NaMnF₄ (#12), start: HSE06 by DFT (HSE06) → HSE06 generalized Kohn–Sham gap underlying the G₀W₀ calculation 4.10 eV
wurtz-kesterite Li₂ZnSnS₄ by r2SCAN meta-GGA → ΔEf -1.05 eV atom⁻¹
K₂Na₃TlO₄ (#11) by r2SCAN meta-GGA → energy required to liberate one O₂ molecule 4.04 eV per molecule, mass of O₂ liberated in step 1 per unit mass of starting material 3.9 %
AgMnTe₂ (#33) by r2SCAN meta-GGA → site magnetic moment (max.) 4.15 Bohr magnetons, magnetization 0.38 T, absolute DOS spin polarization at EF 100 %, ferromagnetic stabilization energy relative to the lowest competing magnetic order 74 meV per magnetic atom
HgPt(CN)₂ (#38) by r²SCAN+rVV10 → theoretical min. direct gap 2.58 eV
MnRhPt2 (P4/mmm) by r²SCAN+rVV10 → magnetic moment per atom 0.00 Bohr magnetons per atom
ScNbVB₆ (#187) by r2SCAN meta-GGA → magnetic moment per atom 0.00 Bohr magnetons per atom
KMg₂Zn₂P₃ (#166) by r²SCAN+rVV10 → ΔEf -0.65 eV atom⁻¹
tetragonal potassium tetrafluoroaluminate (#127) by DFT (PBE) → ΔEf -3.33 eV atom⁻¹
MgZr₂Br₆ (#164) by rev-vdW-DF2 (remark: the crystal is unstable) → energy required to release solid Br 1.89 eV per Br atom
PbSn2Br6 (R-3) by r²SCAN+rVV10 → crystal density 4.80 g/cm^3, decomposition energy ΔEd (compound minus competing phases) 44 meV/atom, cohesive energy of the solid 2.97 eV atom⁻¹
Pb3FeAs8O24 (C2/m) by r²SCAN+U+rVV10 → ΔEf -1.45 eV atom⁻¹
Ba₂LaMoO₆ (#12) by r²SCAN+U → site magnetic moment (max.) 0.52 Bohr magnetons, magnetization 0.00 T, ferromagnetic stabilization energy relative to the lowest competing magnetic order -11 meV per magnetic atom
MnPSe₃ (manganese phosphorus triselenide) (#148) by r²SCAN+rVV10 → average volume per atom 23.4 A^3/atom
Cs₂LiAlSb₂ (#72), gap: HSE06, wavelength: 589, thickness: 500 by r²SCAN+rVV10 with independent particles and HSE06's gap, at long wavelengths → long-wavelength refractive index (IPA) 2.73, Δn(ω→0) in the IPA 0.218
Ca₄SbAsO (#107) by r²SCAN+rVV10 → average volume per atom 24.0 A^3/atom
K₂BaO₂ (#137) by HSE06 hybrid DFT → magnetic moment per atom 0.00 Bohr magnetons per atom
OsSbP (#14) by HSE06 hybrid DFT → theoretical VBM–CBM gap 0.94 eV
CuNi₃O₆ (#146) by r2SCAN meta-GGA → average volume per atom 9.0 A^3/atom
BaCo₅Sb₃ (#63) by r2SCAN meta-GGA → average volume per atom 18.8 A^3/atom
YBS₃ (#33) by G0W0 from r²SCAN → theoretical Eg,dir − Eg (G0W0, no excitonic effects) 0.06 eV
CsCeCuSe₃ (#63) by HSE06 hybrid DFT → theoretical min. direct gap 1.74 eV
Ni₃GeTe₂ (#194) by DFT (PBE) → ΔEf -0.26 eV atom⁻¹
(H3O)Cl5 (Cm) by r²SCAN+D4 → average volume per atom 18.6 A^3/atom